[DFT-PBEsol] Co2Ni3 (R-3m): stiffness matrix element C13 = 121.3 GPa, stiffness matrix element C33 = 453.2 GPa, stiffness matrix element C44 = 103.1 GPa, highest spin magnetic moment among all atomic sites = 1.699 Bohr magnetons, Poisson's ratio νH in the Hill approximation = 0.282, speed of sound (longitudinal, polycrystalline) = 6.476 km s⁻¹